First-principles data

With r2SCAN+rVV10, we obtain for AuK2S4V (space group Fddd) an absolute value of eQV_zz/h at the vanadium nucleus of 0.246 MHz, a V NQR frequency ν_NQR (highest line) of 0.050 MHz, a S-site Vzz of 7.64 ×10²¹ V/m², an EFG asymmetry parameter η at the S site of 0.63, an absolute value of eQV_zz/h at the sulfur nucleus of 12.8 MHz and a S NQR frequency ν_NQR (highest line) of 6.83 MHz.
With r2SCAN+rVV10, we obtain for Ba2O2Sb3Sr5 (space group I4/mmm) an absolute value of eQV_zz/h at the oxygen nucleus of 0.535 MHz and an O NQR frequency ν_NQR (highest line) of 0.160 MHz.
With r2SCAN+rVV10, we obtain for Al2K2PuSb4 (space group C2/m) an absolute value of eQV_zz/h at the aluminum nucleus of 2.89 MHz and an Al NQR frequency ν_NQR (highest line) of 0.862 MHz.
Calculations on Sr2NiCuAl4 (space group Amm2) with r2SCAN meta-GGA yield an absolute value of eQV_zz/h at the copper nucleus of 10.3 MHz and a Cu NQR frequency ν_NQR (highest line) of 5.71 MHz.
With r2SCAN+rVV10, we obtain for Ba3GeN (space group C2/m) an absolute value of eQV_zz/h at the nitrogen nucleus of 0.390 MHz and a N NQR frequency ν_NQR (highest line) of 0.368 MHz.
Calculations on CsCuGd2S3Se (space group Cmcm) with r2SCAN+rVV10 yield an absolute value of eQV_zz/h at the gadolinium nucleus of 111 MHz, a Gd NQR frequency ν_NQR (highest line) of 58.8 MHz, a Cu-site Vzz of -2.69 ×10²¹ V/m², an EFG asymmetry parameter η at the Cu site of 0.31, an absolute value of eQV_zz/h at the copper nucleus of 14.3 MHz and a Cu NQR frequency ν_NQR (highest line) of 7.28 MHz.
Calculations on PdTaTi (space group P4/nmm) with r2SCAN meta-GGA yield an absolute value of eQV_zz/h at the tantalum nucleus of 475 MHz, a Ta NQR frequency ν_NQR (highest line) of 102 MHz, a Pd-site Vzz of -3.29 ×10²¹ V/m², an EFG asymmetry parameter η at the Pd site of 0.00, an absolute value of eQV_zz/h at the palladium nucleus of 52.5 MHz and a Pd NQR frequency ν_NQR (highest line) of 15.7 MHz.
With r2SCAN meta-GGA, we obtain for Cu2Pt3Ti (space group Cmmm) an absolute value of eQV_zz/h at the copper nucleus of 8.90 MHz and a Cu NQR frequency ν_NQR (highest line) of 4.48 MHz.
With r2SCAN+rVV10, we obtain for Br6K2RbTl3 (space group C2/m) an absolute value of eQV_zz/h at the potassium nucleus of 0.307 MHz and a K NQR frequency ν_NQR (highest line) of 0.157 MHz.
Calculations on Bi2GeLa7N2 (space group I4/mmm) with r2SCAN+rVV10 yield an absolute value of eQV_zz/h at the bismuth nucleus of 111 MHz, a Bi NQR frequency ν_NQR (highest line) of 18.4 MHz, a N-site Vzz of 0.13 ×10²¹ V/m², an EFG asymmetry parameter η at the N site of 0.00, an absolute value of eQV_zz/h at the nitrogen nucleus of 0.066 MHz and a N NQR frequency ν_NQR (highest line) of 0.049 MHz.
Calculations on ZrVMn4 (space group R3m) with r2SCAN meta-GGA yield an absolute value of eQV_zz/h at the vanadium nucleus of 0.569 MHz and a V NQR frequency ν_NQR (highest line) of 0.122 MHz.
With r2SCAN meta-GGA, we obtain for LaRh3As (space group I4mm) an absolute value of eQV_zz/h at the arsenic nucleus of 65.0 MHz and an As NQR frequency ν_NQR (highest line) of 32.5 MHz.